DFT results

We ran WC on monoclinic In₂GaAlO₆ (space group Cm) (remark: doubtful: it includes the strain energy of another functional's geometry) and found that its E_mix (ref. Ga₃AlO₆ and In₃AlO₆, both Cm) is -8.479 meV per atom.